Calculated properties

crystal & space group & method & onset of direct absorption at 1 per μm [eV] & calculated onset above band gap [eV] & onset of direct absorption at 10 per μm [eV] & direct absorption at 589 nm [per μm] & efficiency of an ideal solar cell 0.5 μm thick by direct absorption [%] \\
\hline
C16H9MnO6 & P-1, #2 & r²SCAN+rVV10 shifted to the HSE06 gap & 3.59 & 0.05 & 3.68 & 0.00 & 0.9 \\
CeNaKCl6 & P-31c, #163 & r²SCAN+rVV10 shifted to the HSE06 gap & 3.46 & 0.15 & 3.49 & 0.00 & 1.5 \\
K2HfP2O8 & P-3, #147 & r²SCAN shifted to the HSE06 gap & 7.14 & 0.36 & 7.25 & 0.00 & 0.0 \\
NaSr2CrF8 & P21/c & r²SCAN+U shifted to the HSE06 gap & 6.06 & 0.11 & 8.48 & 0.00 & 0.0 \\